DFT results

Within r2SCAN, ZnPt4S5 (I-4m2, #119) is found to have a net spin moment of 0.0 μB per atom.

Within r2SCAN, La3AlCrTe7 (P6_3, #173) (remark: the magnetic order is undecided) is found to have a net spin moment of 0.3 μB per atom.

vanadium dioxide fluoride (Pmma, #51) was studied in r2SCAN+U, where its net spin moment equals 0.0 μB per atom.

Within HSE06, HgTa3O7F3 (Amm2, #38) is found to have a net spin moment of 0.0 μB per atom.